{"compound": "rhombohedral PtRhTe₃", "space_group": "R3̄m", "method": "r2SCAN+rVV10", "formation energy [eV per atom]": -0.41}
{"compound": "SrPt2AlSi", "space_group": "I-4m2", "method": "r2SCAN meta-GGA", "interband ε2 (0.5 eV)": 56, "interband ε2 (0.75 eV)": 41, "interband ε2 (1 eV)": 24, "interband ε2 (1.25 eV)": 22, "interband ε2 (1.5 eV)": 28, "interband ε2 (2 eV)": 13}